r2SCAN meta-GGA predicts that ScTaCoRu in F4̄3m has an absorptive part of the interband relative permittivity at 0.5 eV of 67, an absorptive part of the interband relative permittivity at 0.75 eV of 32, an absorptive part of the interband relative permittivity at 1 eV of 24, an absorptive part of the interband relative permittivity at 1.25 eV of 21, an absorptive part of the interband relative permittivity at 1.5 eV of 18 and an absorptive part of the interband relative permittivity at 2 eV of 21.
r2SCAN meta-GGA gives ScNiAuZn in F-43m a theoretical band gap of 0.00 eV.
r2SCAN meta-GGA predicts that La3Zn3Ga8 in C2/m has a N_5d(E_F) of La in states/(eV·La atom) of 0.61, a N_4f(E_F) of La in states/(eV·La atom) of 0.085, a N_3d(E_F) of Zn in states/(eV·Zn atom) of 0.012, a N_4s(E_F) of Ga in states/(eV·Ga atom) of 0.053 and a N_4p(E_F) of Ga in states/(eV·Ga atom) of 0.23.
r2SCAN meta-GGA predicts that Sc2Rh5In in Pbam has a CIELAB lightness L* of 78, a colour parameter a* of -2, a color parameter b* of -4 and a chroma C* of 4.
r2SCAN meta-GGA gives Sr2CuAg3 in Fmmm a ρλ along the worst axis of 24.6 ×10⁻¹⁶ Ω m².
r2SCAN meta-GGA predicts that LuRe2 in P63/mmc has a bandwidth of hyperbolic dispersion of 0.00 eV and an average interband contribution to Im(ε) in the 800–2500 nm range of 50.
r2SCAN+rVV10 gives TlGa₃I₈ in C2/m a heat of formation of -0.51 eV per atom.
r2SCAN meta-GGA predicts that Y2CuIn3 in Cm has an average Bader charge of Y of 1.55 e, an average Bader charge of Cu of -0.71 e and an average Bader charge of In of -0.80 e.